{"formula": "amorphous ternary oxide containing gallium and zinc in a mole ratio of 1 to 2", "case": "O atom (bonded to 4 Zn; 2.71 Å from the defect) at an O vacancy (charge 0; the missing O was bonded to 4 Zn; nearest metals Zn at 1.4 Å, Zn at 1.4 Å, Zn at 1.7 Å, Zn at 3.1 Å and Zn at 3.4 Å)", "xc": "r2SCAN", "remark": "such values missed their lab check; a learned potential made the glass", "¹⁷O quadrupolar coupling constant C_Q [MHz]": -2.01, "asymmetry ηQ of the quadrupole coupling tensor": 0.50}
{"formula": "m-HfO2", "case": "vanadium dopant on a hafnium site, charge 0, spin 1/2, about C1 symmetry, nucleus: O with 1 V at 2.08 Å and 3 Hf at 2.15 to 2.25 Å, 2.08 Å from the atom with the most spin", "xc": "DD-PBE0 on HSE06 geometries", "a_iso(¹⁷O) [MHz]": 2.79, "anisotropic ¹⁷O hyperfine coupling constant b (A∥ = a + 2b) [MHz]": 2.01, "¹⁷O quadrupolar coupling constant CQ [MHz]": -1.88, "Voronoi atomic spin population ρ [electrons]": -0.004}
{"formula": "single germanium vacancy near the boundary between SiO2 and (001) Si0.5Ge0.5 pseudomorphically strained to silicon", "case": "9.1 Å inside the Si0.5Ge0.5 at interface 2, a site bonded to 2 Ge and 2 Si, Fermi level at Si0.5Ge0.5 VBM, with Ge as reservoir", "xc": "r2SCAN", "remark": "one site in one model; not converged with the cell's size; not checked against measurements", "E_form(q = -1) [eV]": 3.22}
{"formula": "cubic ordered ZnSe0.25S0.75", "sg": "P-43m", "case": "Ce(Zn) defect, atomically ordered alloy, each species in equilibrium with its pure elemental phase", "xc": "rev-vdW-DF2 with HSE06 band edges", "remark": "not checked against measurements", "formation energy (EF = Eg/2) [eV]": -0.81, "equilibrium charge state for a mid-gap Fermi level [e]": 1}